germanium, (As_Ge + Al_Ge) complex, C_3v configuration in the 0 charge state, lattice constants fixed at measured values
functional: DFT-r2SCAN
average Al–Ge bond length (3 bonds of the defect Al, 64-site supercell, single k-point): 2.441 Å
net integrated spin magnetization: 0 Bohr magnetons

threefold-coordinated Ge atom with one dangling bond and three Ge neighbours, near the interface between GeO2 and Ge(001), 0.9 Å into the Ge from interface 1, total charge 0, reaction: Ge-F + H2O → Ge-OH + HF
functional: HISS
remark: one path at one site in one model; an end point may not be fully relaxed; HSE06 and r2SCAN have different tops; not checked against measurements
ΔE_TS relative to a lone neutral passivated DB and H2O gas: 0.67 eV

moly disilicide in I4/mmm, rhenium diffusing interstitially
functional: DFT-r2SCAN
remark: not checked against measurements; may not be converged with the cell's size
solution energy at the highest saddle point, relative to bulk Re: 9.01 eV

hydroxylated hexagonal La2O3(0001), with 10.0 OH per nm², band of the O-H stretch of OH bonded to two La (one mode per cell) at the reacting site after the step O-H* + MoO2Cl2 → O-MoO2Cl* + HCl, 1.2 nm² cell
functional: r2SCAN+rVV10
remark: not checked against measurements; one of several forms of this termination; the product may have lower forms
I_IR per cell (E ⊥ surface): 12 km/mol

IrCl3 adsorbed on Ir(111) precovered with 7.8 Si per nm², 1.03 nm² cell
functional: optB88-vdW//rev-vdW-DF2
remark: the same calculation in rev-vdW-DF2 missed its lab check on clean surfaces; the surface itself rearranges; a pose with a barely broken bond is lower; an adsorbed state may be short-lived; it may split as it lands
chemisorption or physisorption energy (negative if bound): -5.00 eV

4H-SiC(0001):OH (one OH per top Si), reaction O-H* + SiH3(NiPr2) → O-SiH3* + HNiPr2 (first ligand exchange), 0.98 nm² simulation cell
functional: ωB97M-V//r2SCAN+rVV10
remark: not checked against measurements; on the hexagonally stacked one of this polytype's two terraces
adsorption energy before reaction (negative if bound): -0.59 eV
E_rxn (separated products vs. separated reactants): -0.62 eV

superlattice of alternating (111) layers of perovskite BaTiO3 and BaZrO3, 2:2 cation layers per repeat, no external stress
functional: DFT (LDA)
remark: not checked against measurements
formation energy relative to 0.5 perovskite BaTiO3 + 0.5 perovskite BaZrO3: 30.2 meV per formula unit

SiO2/Si3N4 interface, N atom (bonded to 1 B at 1.50 Å and 2 Si at 1.75 to 1.78 Å; bonded to the added B; 5.2 Å into the amorphous Si3N4 from the interface) at a Si dangling bond (backed by three N) with B in place of the Si (charge 0; 6.6 Å into the amorphous Si3N4 from the interface) in a stack
functional: HSE06 ΔSCF
remark: atoms' shifts narrowly missed their lab check; one small model of the interface
N 1s BE shift (reference: mean peak position inside the amorphous Si3N4, defect absent): 0.29 eV

amorphous In-Zn oxide (In:Zn = 1:1), In atom (bonded to 5 O and 1 H; to 6 O without the defect; 2.25 Å from the defect) at an O vacancy with one H 3.4 Å away (charge -1; as H on metal; the missing O was bonded to 3 In and 1 Zn; the metals nearest to the vacant site are Zn at 1.6 Å, In at 1.9 Å, In at 1.9 Å, In at 2.8 Å and In at 3.4 Å)
functional: HSE06 on r2SCAN geometries
remark: such values missed their lab check, which had only other elements; a learned potential made the glass; it may ionize in a larger cell; metals trap two of the electrons, and in HSE06 such forms are almost never as stable as charge +1
indium-115 quadrupolar coupling C_Q: -178 MHz

SiF3CH3(ads) on Pt(111)
functional: detailed balance with unit sticking on optB88-vdW//rev-vdW-DF2
remark: the same calculation in rev-vdW-DF2 missed its lab check on binding energies
log10 of the desorption rate constant in s⁻¹ at 200 °C: 11.6
log10 of the desorption rate constant in s⁻¹ at 300 °C: 12.2
log10 of the desorption rate constant in s⁻¹ at 400 °C: 12.5

gas-phase proton-transfer reaction BBr3 + H2O2 → BBr2OOH + HBr
functional: transition-state theory with Eckart tunneling on CCSD(T)//ωB97X-D3(BJ)
remark: the same calculation in ωB97M-V missed its lab check on rates; its basis overbinds saddles with such heavy atoms, so the barrier is probably too low
log10 rate constant (cm3 molecule-1 s-1, 100 °C, high-P limit): -19.8
log10 rate constant (cm3 molecule-1 s-1, 200 °C, high-P limit): -18.6
log10 rate constant (cm3 molecule-1 s-1, 300 °C, high-P limit): -17.8
log10 rate constant (cm3 molecule-1 s-1, 400 °C, high-P limit): -17.1

gallium zinc oxide (amorphous, 5 Ga per 1 Zn), O atom (bonded to 3 Ga at 1.86 to 1.99 Å), no defects, quench #5
functional: HSE06 on r2SCAN geometries
remark: such values missed their lab check; a learned potential made the glass
¹⁷O quadrupolar coupling constant C_Q: 5.87 MHz

attack of OH⁻, accompanied by N(CH3)4⁺, that cleaves the Ge–Si bond of GeH(SiH3)2-SiH3 (a molecular model of SiGe) in water, 1 M pre-complexed etchant, +3 explicit H2O, direct reaction, no adduct formed
functional: r2SCAN-D4/SMD//B3LYP-D4
remark: this method missed its lab check
ΔG(separated reactants → reactant complex) at 25 °C: 29.8 kJ/mol
free energy of TS1 with respect to the isolated reactants at 25 °C (Ge–O bond forming, Ge–Si bond breaking, hydrogen transfer): 119.3 kJ/mol
relative Gibbs energy ΔG of the intermediate (bond cleaved, incoming group bound to the central atom, 25 °C, separated reactants as zero): 114.0 kJ/mol
ΔG‡(TS2, H transfer) measured from the separated reactants at 25 °C: 109.9 kJ/mol
Gibbs energy ΔG of the post-reactive complex relative to the reactants at infinite separation (25 °C): 33.5 kJ/mol

reaction Ni(iPr-amd)2* → Ni(iPr-amd)* + iPr-amd* on Al-terminated NiAl(100), iPr-amd: N,N'-diisopropylacetamidinate
functional: harmonic transition-state theory on r2SCAN+rVV10//rev-vdW-DF2
remark: the same calculation in rev-vdW-DF2 missed its lab check on barriers; an adsorbed state has a lower form, perhaps behind a barrier; the path may rise further; only an estimate, as no saddle converged
log10 of the forward rate coefficient in s⁻¹ at 200 °C: 8.9
log10 of the forward rate coefficient in s⁻¹ at 300 °C: 9.5
log10 of the forward rate coefficient in s⁻¹ at 400 °C: 9.9

transition state 2 of the aqueous-phase Sc(OH)2(H2O)-NHSc(OH)2(H2O) + H3PO4 reaction (Sc–N scission, cluster model of ScN), 3 further explicit waters, etchant at 1 mol/L, a path on which the metal first binds the new group; at this point: Sc-N breaks and H transfer
functional: B3LYP-D4/C-PCM
r(Sc–N_leaving): 2.872 Å
magnitude of the imaginary wavenumber: 242 cm⁻¹

zero-bias MIM junction of FE Hf0.5Zr0.5O2(001) (Pca2_1) with Mo(110) on both sides, 8 cation planes thick, ordered alloy, bcc Mo strained to fit the film, single domain, polarization counted from cubic fluorite, with Sn in place of all the outermost cations at its top interface
functional: PBEsol with a finer k-mesh on r2SCAN+rVV10 geometries
remark: not checked against measurements; an interface reacted
ΔE (P_up state minus P_down state): -0.78 J m-2